Q: What does r²SCAN give for Mg<sub>4</sub>TiGe<sub>3</sub>O<sub>12</sub> [R-3, No. 148]?
A: The density is 4.69 g/cm³, the energy above competing phases is 20 meV/atom and the cohesive energy is 5.42 eV/atom.

Task: estimate the RPBE result for WAlGe [P3<sub>2</sub>12, No. 153] (slab: large).
Answer: adsorption energy of C by RPBE 1.66 eV

Q: What does HSE06 give for InGeF<sub>7</sub> [P-1, No. 2]?
A: The calculated least direct gap is 5.78 eV and the calculated band gap with spin-orbit coupling is 5.75 eV.

Q: What does r2SCAN+D4 give for 1T'-TaTe2 [C2/m]?
A: The elongation of the equilibrium shape is 1.04, the flatness of the equilibrium shape is 2.53, the share of the equilibrium shape on its main form of face is 50 %, the mean surface energy of the equilibrium shape is 0.31 J/m², the formation energy of a 5 nm particle is -0.350 eV per atom and the sphericity of the equilibrium shape is 0.77.

Q: What does r²SCAN give for the (331) Ti<sub>16</sub>Ru<sub>15</sub>Ag surface [Fm-3m, No. 225]?
A: The surface energy is 2.76 J/m2.

Task: estimate the r²SCAN result for the (023) LuY<sub>4</sub>Co<sub>4</sub>Al<sub>3</sub> surface [Cmcm, No. 63].
Answer: surface energy 1.28 J/m2

Task: estimate the r²SCAN result for Ag at an interstitial site in TiTa(PO<sub>4</sub>)<sub>3</sub> [R-3, No. 148].
Answer: volume that one added Ag atom takes up 7.5 Å³ and change of the cell's net moment with one Ag atom added 1 μB

Q: What does r²SCAN give for SrCaZr<sub>10</sub>Bi<sub>2</sub>N<sub>5</sub> [P-4m2, No. 115]?
A: The net magnetic moment is 0.00 μB/atom.

Q: What does r²SCAN give for antiperovskite rubidium auride oxide?
A: The net magnetic moment is 0.00 μB/atom.

Task: estimate the DD-r2SCANH with spin-orbit coupling result for KAcN<sub>2</sub>H<sub>2</sub> [R-3m, No. 166].
Answer: calculated band gap 3.59 eV

Task: estimate the r²SCAN result for Ti<sub>2</sub>BN [Cm, No. 8].
Answer: formation energy -1.43 eV/atom

Task: estimate the r²SCAN result for Sr<sub>2</sub>MgPt<sub>2</sub> [Immm, No. 71].
Answer: formation energy -0.83 eV/atom

Task: estimate the r²SCAN result for HfCoRuGa [F-43m].
Answer: net magnetic moment 0.00 μB/atom

Task: estimate the r²SCAN result for PbHfO3 [Pbam].
Answer: electronic permittivity by r2SCAN 5.54

Q: What does G0W0 from r2SCAN (with r2SCAN's spin-orbit coupling added) give for LiAlGeSiN4 [I-4]?
A: The calculated least direct gap by G0W0 with spin-orbit coupling is 5.74 eV and the calculated excess of the least direct gap over the band gap by G0W0 with spin-orbit coupling is 0.18 eV.

Task: estimate the r2SCAN+rVV10 result for Ag at an interstitial site in Tl<sub>2</sub>Mg<sub>5</sub>Te<sub>8</sub> [I-4m2, No. 119] (remark: may include the filling of a band).
Answer: binding energy of one added Ag atom 0.22 eV

Q: What does r²SCAN give for MgNb<sub>3</sub>Ru<sub>4</sub> [I4/mmm, No. 139]?
A: The density is 9.53 g/cm³, the energy above competing phases is -17 meV/atom, the cohesive energy is 6.14 eV/atom and the states at Fermi level is 0.41 per eV per atom.

Task: estimate the PBEsol result for Ti2Nb2C3As [P63/mmc].
Answer: volume 11.9 Å³/atom

Q: What does r²SCAN give for Zr<sub>5</sub>Cd<sub>4</sub>SnB<sub>8</sub> [R3m, No. 160]?
A: The formation energy is -0.73 eV/atom.

Task: estimate the r²SCAN result for AgPd<sub>7</sub>O<sub>12</sub> [P2/m, No. 10].
Answer: formation energy -0.51 eV/atom

Q: What does r²SCAN give for LiV<sub>4</sub>C<sub>4</sub> [I4/mmm, No. 139]?
A: The mean surface energy of the equilibrium shape is 1.23 J/m², the share of the equilibrium shape on its main form of face is 46 %, the flatness of the equilibrium shape is 1.57, the elongation of the equilibrium shape is 1, the sphericity of the equilibrium shape is 0.81 and the formation energy of a 5 nm particle is -0.376 eV per atom.

Task: estimate the r2SCAN+rVV10 result for Ca<sub>3</sub>In<sub>2</sub>S<sub>4</sub> [P-3m1, No. 164].
Answer: density 3.68 g/cm³, energy above competing phases 52 meV/atom and cohesive energy 4.46 eV/atom

Q: What does r2SCAN+rVV10 give for yttrium oxytungstate [P2<sub>1</sub>2<sub>1</sub>2<sub>1</sub>, No. 19]?
A: The shear modulus is 68 GPa and the Young's modulus is 176 GPa.

Task: estimate the r²SCAN result for Li<sub>4</sub>Sr<sub>2</sub>CaSi<sub>2</sub>N<sub>6</sub> [Cm, No. 8].
Answer: shear modulus 53 GPa and Young's modulus 129 GPa